Calculated properties

## monoclinic ZnCd₄STe₄ in Cm
r2SCAN meta-GGA results
harmonic average of the effective mass of holes over crystal directions: 0.232 m0

## rhombohedral In₄Te₂SeS in R3m
r2SCAN+rVV10 results
harmonic average of the effective mass of holes over crystal directions: 0.174 m0

## orthorhombic KRbBr₂F₂ in Cmcm
HSE06 hybrid DFT results
harmonic average of the effective mass of holes over crystal directions: 1.989 m0
GH: 6.59 GPa
Young's modulus (Voigt–Reuss–Hill average): 17.79 GPa
highest Γ-point phonon frequency of the simulation cell: 298.6 1/cm
ΔH_mix relative to KBrF (I4/mmm) and RbBrF (I4/mmm): 4.217 meV atom⁻¹
polycrystalline Poisson's ratio ν (Hill average): 0.350

## monoclinic Ag₂Sr₂Se₃ in C2/m
r2SCAN+D3(BJ)-ATM results
harmonic average of the effective mass of holes over crystal directions: 0.422 m0